First-principles data

the product complex of the gas-phase ligand exchange TiHBr3 + SiH4 → TiH2Br2 + SiH3Br, singlet; ωB97X-D3(BJ); r(Si–Br) for the bond made in the reaction: 2.26 Å; bond order (Mayer) of the Si–Br bond formed on going from reactants to products: 0.94